Calculated properties

crystal & symmetry & case & theory & remark & result \\
\hline
β-Si$_3$N$_4$(0001) with surface densities of 6.0 nm⁻² for NH$_2$ and 6.0 nm⁻² for NH & - & band of the wag of NH2 bonded to Hf and Si (one mode per cell) at the reacting site after the step N-Hf(NH2)(NMe2)2* + NH3 → N-Hf(NH2)2(NMe2)* + HNMe2 (earlier: Hf(NMe2)4 binds at N-H and loses NMe2 as HNMe2, then NH3 replaces the grafted group's NMe2 with NH2, releasing HNMe2), 1.5 nm² cell & rev-vdW-DF2 & such values missed their lab check in r2SCAN+rVV10; the product may have lower forms & harmonic frequency 800 cm-1 \\
OH-terminated α-cristobalite SiO$_2$(101) with 4.9 single Si-OH groups per nm² & - & band of the Si-O stretch of OH bonded to Hf and Si (one mode per cell) at the reacting site before the step O-HfI3* + H2S → O-HfI2(SH)* + HI (earlier: HfI4 binds at O-H and loses I as HI), 1.6 nm² cell & rev-vdW-DF2 & such values missed their lab check in r2SCAN+rVV10; less sure, as it couples to atoms that were held & harmonic frequency 789 cm-1 \\
hydroxylated monoclinic ZrO$_2$(001) (bridging OH density 7.5 nm⁻²) & - & band of the bend of OH bonded to two Zr (the 3rd highest in wavenumber of 3 such; 3 modes per cell) at the reacting site before the step O-H* + MoO2Cl2 → O-MoO2Cl* + HCl, 1.1 nm² cell & r2SCAN+rVV10 & such values missed their lab check in r2SCAN+rVV10; less sure, as it couples to atoms that were held & intensity-weighted band centre (harmonic) 581 cm-1 \\
otherwise hydrogen-terminated Si(110) surface & - & band of the Si-H stretch of SiH bonded to three Si (the lower in wavenumber of 2 such; one mode per cell) at the reacting site after the step H2O(g) → OH* + H* (at two bonded surface atoms (bare Si and bare Si)), 1.3 nm² cell & DFT (PBEsol) & the product may have lower forms & harmonic frequency 2015 cm-1 \\
hydroxylated monoclinic HfO2(-111), with 2.3 terminal OH and 2.3 bridging OH per nm² & - & gain peak (mostly the bend of CH bonded to two C and Hf; the highest in wavenumber of 4 such) in the infrared difference spectrum (after less before, reacting groups only, field normal to the surface, 20 cm-1 line width) of the step O-H* + HfCp2Cl2 → O-Hf(C5H5)2Cl* + HCl, 1.3 nm² cell & r2SCAN+rVV10 & such values missed their lab check in r2SCAN+rVV10; other bonds also changed, which the equation doesn't show; the product may have lower forms & harmonic frequency 1477 cm-1 \\
bixbyite In2O3 & Ia-3 & Ga on In's site next to N on O's site, charge +2, C1 symmetry, local vibrational mode: the 2nd highest of 2, mainly a stretch of Ga-N & PBEsol at r2SCAN's lattice & its lab check passed, but had no case like this; may lie within the host's longitudinal optical band & harmonic vibrational frequency 613 cm-1 \\
amorphous InGaZnO4 with 6.9 OH per nm² & - & band of the O-H stretch of weakly hydrogen-bonded OH bonded to two Zn (one mode per cell) at the reacting site before the step O-H* + O-SiH3* → (O)2SiH2* + H2 (earlier: SiH3(NiPr2) binds at O-H and loses NiPr2 as HNiPr2), 1.2 nm² cell & DFT (PBEsol) & such values missed their lab check in r2SCAN+rVV10; one small patch, and a learned potential made the glass & harmonic frequency 3484 cm-1 \\
clean Mo(110) & - & band of the antisymmetric Mo-O stretch of OH bonded to three Mo (one mode per cell) at the reacting site after the step H2O → OH* + H* (H2O dissociates at a bond to H), 1.1 nm² cell & DFT (PBEsol) & such values missed their lab check in r2SCAN+rVV10; the product may have lower forms & harmonic frequency 312 cm-1 \\
cubic GaAs & - & B–H complex (B$_\text{Ga}$–H$_\text{i}$), charge +1, Cs symmetry, local vibrational mode: the 2nd highest of 6, shared by the defect's B and H & RPBE at r2SCAN's lattice & the structure may be metastable in r2SCAN & harmonic frequency calculated in the 64-atom host supercell with one k-point 607 cm-1 \\
bare Ru(0001) & - & band of the symmetric Ru-Mo stretch of Mo bonded to three Cl and four Ru (mixed with the motion of the slab's own bonds; Mo-Cl stretch of Cl bonded to Mo and Ru; one mode per cell) at the reacting site after the step MoCl4* → MoCl3* + Cl* (earlier: MoCl5 dissociates at its bond to Cl), 1.0 nm² cell & DFT (PBEsol) & such values missed their lab check in r2SCAN+rVV10; the product may have lower forms & harmonic frequency 310 cm-1 \\
zinc-blende InP & F-43m & Be on In's site next to Se on P's site, charge 0, C3v symmetry, local vibrational mode: the highest of 4, 2-fold degenerate & DFT (r2SCAN) & - & harmonic vibrational frequency 485 cm-1; harmonic frequency calculated in the 64-atom host supercell with one k-point 486 cm-1 \\
4H-SiC & P6$_3$mc & Cl–P complex (Cl$_\text{C}$–P$_\text{C}$), 4H polytype, charge 0, Cs symmetry, local vibrational mode: the 3rd highest of 3, in a phonon gap & PBEsol at r2SCAN's lattice & its lab check passed, but had no case like this & harmonic vibrational frequency 633 cm-1 \\
sphalerite ZnSe & - & N–vacancy complex (N$_\text{Se}$–V$_\text{Se}$), charge -1, Cs symmetry, local vibrational mode: the 3rd highest of 4, mainly a stretch of Zn-N & RPBE at r2SCAN's lattice & the structure may be metastable in r2SCAN & harmonic frequency calculated in the 64-atom host supercell with one k-point 496 cm-1 \\
hydroxylated α-Al2O3(0001), with 15.3 bridging OH per nm² & - & band of the O-H stretch of hydrogen-bonded OH bonded to two Al (the lower in wavenumber of 2 such; one mode per cell) at the reacting site after the step O-SiMe3* + AlMe3 → O-AlMe2* + SiMe4 (earlier: SiMe3(NMe2) binds at O-H and loses NMe2 as HNMe2), 1.4 nm² cell & DFT (PBEsol) & such values missed their lab check in r2SCAN+rVV10; the product may have lower forms & harmonic frequency 3398 cm-1 \\
clean Rh(111) & - & band of the rock of CH3 bonded to In (the 2nd highest in wavenumber of 3 such; one mode per cell) at the reacting site after the step InMe3 → InMe2* + Me*, 1.0 nm² cell & rev-vdW-DF2 & such values missed their lab check in r2SCAN+rVV10; the product may have lower forms & harmonic frequency 658 cm-1 \\
wurtzite AlN & P63mc & C on N's site next to interstitial H, charge +4, C1 symmetry, local vibrational mode: the highest of 4, mainly a stretch of C-H & RPBE at r2SCAN's lattice & the structure may be metastable in r2SCAN & harmonic vibrational frequency 3115 cm-1 \\
clean Cu(111) & - & band of the skeletal bend at N bonded to two C and two Cu (mixed with the antisymmetric Cu-N stretch of N bonded to two C and two Cu; the lower in wavenumber of 2 such; one mode per cell) at the reacting site after the step SiMe3(NMe2) → SiMe3* + NMe2*, 0.9 nm² cell & DFT (PBEsol) & such values missed their lab check in r2SCAN+rVV10; the product may have lower forms & harmonic frequency 364 cm-1 \\
clean Ir(111) & - & band of the bend of CH bonded to two C and Co (the 2nd highest in wavenumber of 6 such; one mode per cell) at the reacting site after the step CoCp(CO)2 → Co(C5H5)(CO)* + CO*, 1.0 nm² cell & rev-vdW-DF2 & such values missed their lab check in r2SCAN+rVV10; the product may have lower forms & harmonic frequency 1237 cm-1 \\